formula  space group  functional  bulk modulus K [GPa]
TaPt4Zn3  P4/mmm  PET-MAD-S 1.6 (machine-learned potential)  176